Within r2SCAN+rVV10, a neutral Sn atom on Si's site in hydrogen-covered Si(001) (2×1 reconstruction, lateral strain −1.5%) (2.29 nm² cell) is found to have a mean length of the Sn atom's bonds to the host (in the top atomic layer) of 2.57 Å, a mean length of the Sn atom's bonds to the host (in the second atomic layer) of 2.55 Å, a mean length of the Sn atom's bonds to the host (in the third atomic layer (between the dimer rows)) of 2.54 Å, a mean length of the Sn atom's bonds to the host (in the third atomic layer (under a dimer row)) of 2.52 Å, a mean length of the Sn atom's bonds to the host (in the fourth atomic layer (between the dimer rows)) of 2.54 Å and a mean length of the Sn atom's bonds to the host (in the fourth atomic layer (under a dimer row)) of 2.50 Å. Within r2SCAN+rVV10, a neutral Sn atom on Si's site in clean Si(001)-(2×1) whose top two atomic layers are Ge (2.36 nm² cell) (remark: includes a rearrangement of the surface) is found to have a mean length of the Sn atom's bonds to the host (in the third atomic layer (under a dimer row)) of 2.78 Å.